According to DFT (r2SCAN), C on the O site complexed with an interstitial H atom in α-quartz SiO2 (P3_221) (charge +1) has a Bader charge of Si (one atom 3.1 Å from the defect's centre) of 3.23 e, a Bader charge of O (one atom 3.2 Å from the defect's centre) of -1.59 e, a Bader charge of O (one atom 3.3 Å from the defect's centre) of -1.61 e and a Bader charge of Si (one atom 3.4 Å from the defect's centre) of 3.23 e. According to r²SCAN on r²SCAN+rVV10 geometries, a surface Si atom (bonded to F and 2 Si, and to O of the adsorbate; 1.4 Å below the adsorbate-free surface's top heavy atom) beside reacted acetic acid (inserted into a surface Si-Si bond) on Si(100)-(2×1), with one F on each dimer atom (coverage 0.85 per nm²) (remark: other products may be lower) has a Bader charge of Si (ground state) of 1.56 e and a Bader charge of Si (with the core hole, counting its charge) of 0.90 e. At the r²SCAN on r²SCAN+rVV10 geometries level, a surface Si atom (bonded to 4 Ni and Si, and to Cl and Mo of the adsorbate; 0.2 Å above the adsorbate-free surface's top heavy atom) beside intact adsorbed MoOCl4 on bare NiSi(010), in the setting Pnma, whose b is the shortest axis (coverage 0.89 per nm²) (remark: the thin slab distorts; the surface is metastable, as it has a lower form; at best metastable, as a reacted form is lower) shows a Bader charge of Si (ground state) of 0.56 e and a Bader charge of Si (with the core hole, counting its charge) of -0.16 e. According to r²SCAN on r²SCAN+rVV10 geometries, a surface Si atom (bonded to 3 Co and 3 Si, and to Cl of the adsorbate; 0.1 Å below the adsorbate-free surface's top heavy atom) beside reacted SiMe2Cl2 (split into C2H6ClSi (on Co) and Cl (on Co and Si)) on adsorbate-free (111) surface of CoSi2 with Si/Co/Si as its top three atomic layers (coverage 0.91 per nm²) (remark: other products may be lower) has a Bader charge of Si (ground state) of 0.93 e and a Bader charge of Si (with the core hole, counting its charge) of -0.01 e. At the DFT (r2SCAN) level, a carbon–silicon divacancy in 4H-SiC (4H polytype, charge -2, on the Si site with 4 C at 1.88 to 1.89 Å and the C site with 4 Si at 1.88 to 1.90 Å) (remark: the vacancy's electrons may be shared out unevenly) shows a Bader charge of Si (mean over 3 atoms 2.4 Å from the defect's centre) of 2.13 e, a Bader charge of C (mean over 3 atoms 2.5 Å from the defect's centre) of -2.61 e, a Bader charge of C (one atom 3.2 Å from the defect's centre) of -2.71 e, a Bader charge of Si (mean over 6 atoms 3.2 Å from the defect's centre) of 2.74 e and a Bader charge of Si (mean over 3 atoms 3.8 Å from the defect's centre) of 2.74 e. According to DFT (r2SCAN), a vacancy on the N sublattice in beta-Si3N4 (charge +1, on the N site with 3 Si at 1.73 Å) (remark: the vacancy's electrons may be shared out unevenly) has a Bader charge of Si (mean over 3 atoms 1.7 Å from the defect's centre) of 2.49 e, a Bader charge of N (mean over 11 atoms 2.8 Å from the defect's centre) of -2.30 e and a Bader charge of Si (mean over 2 atoms 3.4 Å from the defect's centre) of 3.09 e.